DFT results

AM05 gives WAl5 (P6322) (remark: doubtful: it includes the strain energy of another functional's geometry) a formation enthalpy of -0.15 eV atom⁻¹. r2SCAN gives TiMoZnAl (Pmmm) a formation enthalpy of -0.28 eV atom⁻¹. r2SCAN predicts that As₄Ga₂InSb (Pmm2) has a formation enthalpy of -0.14 eV atom⁻¹. SG4 predicts that F₆SeSr (C2/m) (remark: doubtful: it includes the strain energy of another functional's geometry) has a formation enthalpy of -2.48 eV atom⁻¹.